Computed values

Calculations on an N atom (in C4H12NSi; bonded to 2 C and Si) of the adsorbed product of the step N-H* + SiH2(NEt2)2 → N-SiH2(NEt2)* + HNEt2 on NH-terminated TiN(111) (1 ML of NH on the sites of the next N layer) (coverage 1.08 per nm²) with r2SCAN+rVV10 (remark: an idealized termination; the product may have lower forms) yield a r(N-C) of 1.46 Å, a r(N-Si) of 1.74 Å and a perpendicular height above the outermost heavy atom of the adsorbate-free substrate of 2.7 Å.

With harmonic transition-state theory on RPBE//rev-vdW-DF2, we obtain for the reaction WOCl4* + Si* → WOCl3* + SiCl* on Si-terminated tetragonal WSi2(112) precovered with 12.1 O per nm² (1.24 nm² cell) (remark: the surface itself rearranges; the layer rearranges into a higher form than its reference, and a lower one may exist; an adsorbed state may be short-lived; the barrier may be far too high, as the path may not begin at the reactant's lowest pose; may include a further rebuilding of the surface; a lower path may have been missed) a log10 of the reverse rate coefficient in s⁻¹ per surface site at 300 °C, for unit coverages of the reacting species of -21.4.

Calculations on diamond(100)-(2×1), with one H on each dimer atom, after replacing 15.8 H per nm² by F (1.01 nm² cell) with r2SCAN+rVV10 (remark: from a provisional projection) yield an initial-state average ICOHP of the back bonds to C left unbroken, for surface C that gains 1 added F neighbours of -10.07 eV and a mean ICOHP of the intact C–C back bonds after modification, for surface C bonded to 1 added F of -10.18 eV.

Calculations on MgZnO2 (Pmc21) with Cl on 6.25% of the O sites (2.6×10²¹ cm⁻³) (ordered alloy, periodic array of neutral dopants, site beside 2 Mg and 2 Zn, at the undoped r2SCAN lattice, site symmetry m, no spin-orbit coupling) with r2SCAN meta-GGA (remark: not checked against measurements; another form is close in energy, and other methods may prefer it) yield an electron–dopant scattering potential (rms matrix element × cell volume) for states 0.96 Å⁻¹ apart and 1.88 eV from the band edge of 25 eV Å³.

Calculations on an Ir atom inserted into amorphous Si$_2$N$_2$O (mean over cells' lowest sites) with PBEsol on r2SCAN geometries (remark: not checked against measurements; a learned potential made the glass; the guest binds to a flaw of the glass in some cells; this method may prefer other sites; inside a band) yield a trap level E$_t$ − E$_v$ (2+/+) of -0.24 eV.

With r2SCAN+rVV10, we obtain for the band of the Si-O stretch of OH bonded to Mg and Si (3 modes per cell) at the reacting site after the step Mg-O-H* + HfCl4 → Mg-O-HfCl3* + HCl (earlier: MgCp2 binds at O-H and loses Cp as CpH, then H2O replaces the grafted group's Cp with OH, releasing CpH) on alpha-cristobalite SiO$_2$ (101) surface carrying 4.9 × 10¹⁴ single silanols/cm² (1.6 nm² cell) (remark: such values missed their lab check in r2SCAN+rVV10; the product may have lower forms) a lowest harmonic normal-mode frequency within the band of 879 1/cm, a harmonic wave number of the uppermost mode in the band of 902 1/cm, a harmonic IR band position for out-of-plane polarization of 899 1/cm and a harmonic IR band position for light polarized parallel to the surface of 883 1/cm.

Calculations on As replacing Ga near the interface between an Al$_2$O$_3$ overlayer and cation-terminated In$_{0.5}$Ga$_{0.5}$As(001) (0.6 Å into the In0.5Ga0.5As from interface 1, the upper cation-terminated (001) face of In0.5Ga0.5As against Al2O3, at a site bonded to 2 As + 2 O) with HSE06 hybrid DFT (remark: one site in one model; this method missed its lab check) yield a Fermi-contact term A$_{iso}$ for As-75, atom of highest spin density, q = +1 of 167.0 MHz.

With r2SCAN on r2SCAN+rVV10 geometries, we obtain for a surface Ti atom (bonded to 5 O, and to O of the adsorbate; 0.9 Å below the adsorbate-free surface's top heavy atom; one of 2 alike) beside intact adsorbed acetylacetone (enol) on bare anatase-phase TiO$_2$ (101) substrate (coverage 0.86 per nm²) a Q$_{Bader}$ of Ti (ground state) of 2.27 e and a peak-to-peak variation of the initial-state titanium 2p3/2 shift among like atoms of 0.25 eV.

With r2SCAN on HSE06 geometries, we obtain for Ge on Al's site next to Si on Al's site in alpha-Al2O3 (space group R-3c) (charge +1, spin 1/2, about C1 symmetry) (remark: this charge is never the stable one) a total spin-up minus spin-down population of the Al atoms of 0.01 electrons, a total spin-up minus spin-down population of the Ge atoms of 0.40 electrons, a total spin-up minus spin-down population of the O atoms of 0.58 electrons and a total spin-up minus spin-down population of the Si atoms of 0.00 electrons.

With G0W0@r2SCAN + r2SCAN relaxation energies, we obtain for Ir on B's site in Al7BN8 (space group Cm) (an ordered alloy) (remark: spin-orbit coupling matters here, and is left out; less sure for a partly filled d or f shell; the host's gap may be too narrow; not converged with the cell's size; not checked against measurements) a trap level E$_t$ − E$_v$ (2+/+) of 1.48 eV.

With r2SCAN ΔSCF on r2SCAN+rVV10 geometries, we obtain for a C atom (in C2H6In; bonded to 3 H and In; C-In 2.17 Å) of the adsorbed product of the step InMe3 → InMe2* + Me* on pristine InP (110) facet (coverage 0.68 per nm²) (remark: its lab check passed, but had no case like this; the product may have lower forms) a C 1s core-level binding energy (CLBE, from the surface's pre-adsorption vacuum level, aligned to one measured peak) of 288.79 eV.

With r2SCAN meta-GGA, we obtain for Mg on Si's site at the perfect screw dislocation in Si (space group Fd-3m) (Burgers vector 1/2⟨110⟩, line along ⟨110⟩, core structure: glide set, reconstructed with a double period, one defect per 15.4 Å of line) (remark: not checked against measurements) an ε(0/-1) − E$_{VBM}$,bulk at the core of 0.49 eV, a charge transition level ε(+1/0) in the bulk, relative to the VBM of 0.08 eV, a charge transition level ε(0/-1) in the bulk, relative to the VBM of 0.28 eV and a charge transition level ε(-1/-2) in the bulk, relative to the VBM of 0.60 eV.

With transition-state theory on RPBE//r2SCAN+rVV10, we obtain for the reaction CH3* + H* → CH4(g) (recombinative desorption) at two top atoms that face each other across a trough (Al-CH3 and As-H) on otherwise clean AlAs(110) surface (1.36 nm² cell) (remark: r2SCAN+rVV10 missed its lab check on barriers) a log₁₀[k(400 °C)/s⁻¹] for the barrier-crossing step of 3.8, a log₁₀[k(550 °C)/s⁻¹] for the barrier-crossing step of 5.2 and a log₁₀[k(700 °C)/s⁻¹] for the barrier-crossing step of 6.3.

Calculations on an In atom (bonded to 6 O at 2.10 to 2.37 Å) in a-InGaZnO (In:Ga:Zn = 3:2:1) (defect-free, quenched sample 3) with LAK on r2SCAN geometries (remark: such values missed their lab check, which had only other elements; a learned potential made the glass) yield a nuclear quadrupole interaction constant C_Q(¹¹⁵In) of 149 MHz.

Calculations on C-site Cl (Cl$_\text{C}$) in 3C-SiC (net spin 0 μB at charge +3 and 1 μB at charge +2) with HISS (remark: this method missed its lab check) yield a trap level E$_t$ − E$_v$ (3+/2+) of 1.91 eV and a trap depth E$_c$ − E$_t$ (3+/2+) of 0.84 eV.

With r2SCAN on HSE06 geometries, we obtain for Al-site Co (Co$_\text{Al}$) in 2H-AlN (charge 0, spin 2, about Cs symmetry, nucleus: Al with 4 N at 1.89 to 1.90 Å, 3.11 Å from the atom with the most spin, mean of 2 alike) (remark: the sign means little, as η is near 1) a ²⁷Al quadrupolar coupling constant of 1.28 MHz.

Calculations on vacancy-mediated migration of Rh in TiC (space group Fm-3m, #225) (on C's site, paired with a vacancy of C, rich limits set by the pure elements or spontaneous vacancies, ignoring other compounds) with RPBE on r2SCAN geometries (remark: the same calculation in r2SCAN missed its lab check; diffusion in real samples may be far faster) yield an E$_a$ for diffusion, equilibrium c$_v$, Ti-rich of 1.88 eV and an E$_a$ for diffusion, equilibrium c$_v$, C-rich of 2.38 eV.

With HSE06-D3(BJ)//r2SCAN+rVV10 with a ωB97M-V cluster correction, we obtain for the etch step (*Ge)GeF3 + HF(g) + NH3(g) → *GeH + GeF4(g) + NH3(g) (HF breaking the last Ge-Ge back bond, with NH3 as the proton's relay; once the site has reacted with 2 HF) on Ge(111) with a single hydrogen atom chemisorbed on each first-layer germanium atom (1.25 nm² cell) (remark: not checked against measurements; may include the relief of strain in an etched pit) an E$_{rxn}$ (non-interacting products minus non-interacting reactants) of 0.12 eV, an E(adsorbed products) − E(separated reactants) of -0.36 eV and an E(both gaseous products desorbed) − E(both adsorbed) of 0.48 eV.

With PBEsol ΔSCF on r2SCAN+rVV10 geometries, we obtain for an Al atom (in AlCl2; bonded to 2 Cl, and to Co of the surface) of reacted AlMeCl2 (split into AlCl2 (on Co) and CH3 (on Si)) on CoSi$_2$(111) without adsorbates, its outer trilayer consisting of one Co plane between two Si planes (coverage 0.91 per nm²) (remark: its lab check passed, but had no case like this; its calibration, in a metal, may not carry over; other products may be lower) an Al 2p3/2 core-level binding energy relative to E$_F$ (calibrated against one experimental peak) of 73.50 eV.

With RPBE, we obtain for a Ge dangling bond (backed by three Ge) near the interface of GeO2 on Ge(001) (1.5 Å into the Ge from interface 2, total charge 0, reaction: Ge-H + HF → Ge-F + H2) (remark: one path at one site in one model; the reactants have a lower arrangement; not checked against measurements) an initial state (IS) energy with the noninteracting neutral passivated defect and HF gas molecule as the reference of 0.48 eV.

With r2SCAN meta-GGA, we obtain for NbN (space group Fm-3m, #225) (in shear on (110) along [001], other stresses relaxed) (remark: in r2SCAN the structure is unstable, or nearly so, even before it's strained) a normal strain ε$_n$ across the shear plane at γ = 35% of -1.6 %, a normal strain ε$_n$ across the shear plane at γ = 38.5% of -2.0 %, a normal strain ε$_n$ across the shear plane at γ = 42% of -2.2 %, a normal strain ε$_n$ across the shear plane at γ = 45.5% of -2.5 %, a normal strain ε$_n$ across the shear plane at γ = 47.2% of -2.6 % and a normal strain ε$_n$ across the shear plane at γ = 48.1% of -2.4 %.

Calculations on Zn replacing Hf near the interface of an amorphous HfO$_2$ layer on amorphous InGa$_3$Zn$_2$O$_8$ (1.7 Å into the amorphous HfO2 from interface 1, at a site bonded to 6 O, Fermi level at the VBM of amorphous InGa3Zn2O8, against hcp Zn and hcp Hf) with HSE06 hybrid DFT (remark: one site in one model; a hybrid's energy for a metal is a doubtful reference; not checked against measurements) yield a defect formation energy E$_f$ for q = 0 of 8.43 eV.

Calculations on the Mo_Ti substitutional defect at the (113) twin boundary in C54-type TiSi$_2$ (one solute atom per 0.72 nm², with a the shortest axis and c the longest) with RPBE (remark: not checked against measurements; the fracture surfaces are metastable) yield a Rice-Wang strengthening energy per solute atom (positive = strengthening, negative = embrittling), solute in its most stable site on either fracture surface of -0.04 eV.

With r2SCAN meta-GGA, we obtain for Au at the Mo(110)/TiN(111) coincidence interface with N-terminated TiN (substituting on the most compressed Mo site, one solute atom per 0.98 nm², matched at 14:13 surface cells, rotated by 0.8°, TiN strained by 0.2% and -2.7%) (remark: not checked against measurements; an idealized interface, with no sites tried inside the TiN) an E$_{seg}$ vs. substitutional solute in bulk Mo (E$_{seg}$ < 0: segregation favored) of 1.03 eV.

With r2SCAN meta-GGA, we obtain for substitutional C on a Si site at the tetragonal MoSi$_2$(110)/bcc Ta(110) coincidence interface (one solute atom per 1.06 nm², matched at 3:7 surface cells, rotated by 24.7°, Ta strained by 1.4% and -3.1%) (remark: not checked against measurements; an idealized interface, with no sites tried inside the Ta; the conductor would break within itself first) a surface segregation energy of the solute from a substitutional site in bulk MoSi$_2$ to the Ta fracture surface, negative when segregation is favorable of -4.07 eV.

Calculations on a regular Si-Si bond with added H and OH near the interface of SiO2 on Si(001) (model 3) (1.6 Å into the Si from interface 1) with HSE06 hybrid DFT (remark: one site in one model; shallow levels aren't counted; a lower structure may be missing; its depth differs with its charge) yield a stable charge state at the Si VBM of 2 e and a defect charge state with the Fermi level at the Si conduction band edge of 0.00 e.

With HSE06 hybrid DFT, we obtain for F on S's site in free-standing monolayer WS2 (2H) under 2% biaxial tension a most positive stable charge state of 1 e and a lowest thermodynamically stable charge state of 0.00 e.

Calculations on the reaction O-H* + BH3 → O-BH2* + H2 (first ligand exchange) on monoclinic HfO$_2$(-111) hydroxylated to 2.3 terminal OH/nm² and 2.3 bridging OH/nm² (1.31 nm² cell) with RPBE//r2SCAN+rVV10 (remark: r2SCAN+rVV10 missed its lab check on barriers; other bonds change too) yield an activation energy E$_a$ measured from the adsorbed state of 0.54 eV, an E$_{TS}$ relative to the separated reactants of -0.69 eV and a transition-state energy relative to the adsorbed products of 0.99 eV.

Calculations on the gas-phase reaction MoCp2 + cyclo[NHSiH2NHSiH2] → MoH(cyclo[NSiH2NHSiH2])Cp2 (second reactant: a molecular model of a silazane ring of two Si; surface modeled: silicon nitride) with transition-state theory with Eckart tunneling on r2SCAN-D4//ωB97X-D3(BJ) (remark: not checked against measurements; a structure keeps a stray imaginary mode; needs a change of spin, so may be far slower; another path, which needs no crossing of spins, may set the rate) yield a log10 k (k in cm³ molecule⁻¹ s⁻¹, 100 °C, singlet path, high-pressure limit) of -19.0, a log10 k (k in cm³ molecule⁻¹ s⁻¹, 200 °C, singlet path, high-pressure limit) of -18.4, a log10 k (k in cm³ molecule⁻¹ s⁻¹, 300 °C, singlet path, high-pressure limit) of -17.9 and a log10 k (k in cm³ molecule⁻¹ s⁻¹, 400 °C, singlet path, high-pressure limit) of -17.5.

With r2SCAN-D4//ωB97X-D3(BJ), we obtain for gaseous NbCl5(SMe2) (name: pentachloro(dimethyl sulfide)niobium) (remark: not checked against measurements) a vertical ionization potential of 9.44 eV, a vertical first electron affinity of 2.25 eV, an adiabatic electron affinity E$_{ea}$ of 2.71 eV and a vertical detachment energy of the anion of 2.84 eV.

With PBEsol on r2SCAN geometries, we obtain for Ni-site vanadium in NiSi$_2$ (space group Fm-3m, #225) (rich limits set by the pure elements or spontaneous vacancies, ignoring other compounds) (remark: not checked against measurements) a V impurity formation energy in the Ni-rich limit, referenced to bulk V of 1.38 eV and a V impurity formation energy in the Si-rich limit, referenced to bulk V of 0.03 eV.

Calculations on Pb_1 on Cu(110) with transition-state theory on RPBE with r2SCAN+rVV10's prefactor (remark: the same calculation in r2SCAN+rVV10 missed its lab check on barriers) yield a hop frequency per pathway in the easiest direction at 25 °C of 1.2e+09 s⁻¹, a hop frequency per pathway in the easiest direction at 100 °C of 4.7e+09 s⁻¹, a hop frequency per pathway in the easiest direction at 250 °C of 2.2e+10 s⁻¹ and a hop frequency per pathway in the easiest direction at 400 °C of 5.3e+10 s⁻¹.